| Compound | Space group | System | Theory | Remark | Lowest empty surface level below the bottom of the conduction band [eV] | Average surface stress (f_xx + f_yy)/2 (positive in tension) [N/m] |
|---|---|---|---|---|---|---|
| cubic cesium silver antimony chloride | - | (110) facet, terminated by a half-occupied layer of Cl, with Cs2AgSbCl2 beneath | r²SCAN+rVV10 | - | 0.18 | 0.3 |
| Rb2Pb4O7 | P-1 | (001) facet, terminated by 2 O, with Pb2O beneath | r²SCAN | - | 0.35 | 1.4 |
| Ba3FeN3 | P63/m | (0001) facet, Ba3FeN3-terminated, with Ba3FeN3 beneath | r²SCAN | - | 0.24 | 1.0 |
| magnesium silicon phosphide | Pna21 | (100) facet, P-terminated, with Mg beneath | r²SCAN | - | 0.43 | 0.4 |
| K2AgBi | Cmcm | (110) surface, ending in K over Bi | r²SCAN+rVV10 | - | 0.17 | 0.4 |
| ordered Ba1.5Ca0.5Si | Ibam | (110) facet, terminated by a half-occupied layer of Ba, with Ba beneath | r²SCAN | - | 0.11 | 0.4 |
| green phase Y211 | - | (001) facet, Cu-terminated, with 2 O beneath | r²SCAN | - | 1.14 | 0.2 |
| SrMo2O2(P2O7)2 | P21/c | (001) facet, O-terminated, with O, P and O beneath | r²SCAN+U | - | 0.38 | 0.0 |
| K3H5P4O14 | C2/c | (110) facet, terminated by H (out of KHPO2), with a half-occupied layer of O, HPO, K, O, O, O, a half-occupied layer of O, HPO, KPO2 (out of KHPO2) and O beneath | r²SCAN | - | 0.18 | 0.2 |
| AgPtGaO4 | Imma | (110) facet, terminated by a half-occupied layer of Ag, with 2 O beneath | r²SCAN | - | 0.47 | 0.9 |
| BiCuW2O8 | P-1 | (010) facet, terminated by a half-occupied layer of BiCu, with O beneath | r²SCAN | - | 0.14 | -0.5 |
| wurtzite beryllia | - | (21-30) facet, BeO-terminated, with BeO beneath | r²SCAN | - | 1.78 | -0.8 |
| C3H9F6N3O2V2 | P2221 | (010) facet, terminated by 2 H, with HC2 (out of H4C2), a half-occupied layer of H, a half-occupied layer of N, a half-occupied layer of H, 2 N, 3 H (out of H4C2), 2 F, C and 2 F beneath | r²SCAN+U+rVV10 | - | 0.12 | 0.0 |
| Ba3Sr4O7 | Immm | (011) facet, terminated by a half-occupied layer of O, with Sr, O, Sr, O and Ba beneath | r²SCAN | - | 0.33 | 0.3 |
| Li4Ca2MgSi2N6 | C2/m | (20-1) surface, ending in Li2Si over 2 N | r²SCAN | - | 1.45 | 1.4 |
| Mg3VO4 | P2/c | (121) facet, Mg3VO4-terminated, with Mg3VO4 beneath | r²SCAN+U | - | 1.37 | 3.1 |
| NaNbS2 | P63/mmc | (0001) surface, ending in half a plane of Na over S | r²SCAN | The ionisation energy lies outside the usual range, so it may be wrong | 0.78 | 0.3 |
| Ba3ZnTa2O9 | P-3m1 | (0001) surface, ending in half a plane of Zn over Ba | r²SCAN | - | 0.61 | -1.3 |
| Na2ZnS2 | Ibam | (110) facet, Na-terminated, with S beneath | r²SCAN | - | 0.19 | 0.2 |
| ScInO3 | Pnma | (121) facet, O-terminated, with 3 O beneath | r²SCAN | - | 0.64 | 2.3 |
| RbUO3Cl | P21/m | (100) surface, ending in Rb over O | r²SCAN | - | 0.17 | 0.2 |
| GaRuSbO6 | P42nm | (110) surface, ending in O (out of 3 O) over 2 O (out of 3 O) and Ga2Ru2Sb2O6 | r²SCAN | - | 0.47 | 0.4 |
| arsenic(III) oxide | P21 | (10-5) facet, O-terminated, with AsO2 beneath | r²SCAN+rVV10 | - | 0.58 | 0.1 |
| BaNiPdO4 | Imma | (101) surface, ending in half a plane of Ni over Ba | r²SCAN+U | - | 0.14 | 0.8 |